DFT results

r2SCAN+rVV10 gives a single Ni adatom on Rh(100) (remark: this method missed its lab check on metal adatoms; the program warned about an electronic state) an adsorption energy from the free atom (negative if bound) of -4.366 eV.

HSE06+D3(BJ)//r2SCAN+rVV10 gives a single Pb adatom on clean AlN(10-10) (remark: the same calculation in r2SCAN+rVV10 missed its lab check on metal adatoms) an adsorption energy from the free atom (negative if bound) of -2.696 eV.